Calculated properties

Calculations on WMoO4 (space group No. 65) (under uniaxial strain of -2.25% in the [001] direction) with PBEsol+DMFT yield a highest long-lived on-site d-electron moment in the paramagnetic (PM) phase of 0.163 μ_B, a largest instantaneous d-shell magnetic moment of 1.662 μ_B and a QP mass enhancement of 1.142.